Within r2SCAN+rVV10, HI on hydroxylated monoclinic ZrO2(-111) with 4.5 bridging OH per nm² (adsorbed without dissociation, 0.75/nm²) (remark: at best metastable, as a reacted form is lower in r2SCAN+rVV10) is found to have a min. d(I–Zr), adsorbate I to surface Zr of 3.31 angstrom and a largest change in d(I–H) from the free to the adsorbed molecule of 0.009 angstrom.
SiClI3 adsorbed on Si-terminated ZrSi2(021) (axes c < a < b) was studied in rev-vdW-DF2 (remark: some starts fell apart, so it may be short-lived), where its minimum bond length from adsorbed-species iodine to surface zirconium equals 3.16 angstrom, its Cl–Si bond distance in the adsorbate equals 2.08 angstrom and its longest silicon-iodine bond length in the adsorbate equals 2.66 angstrom.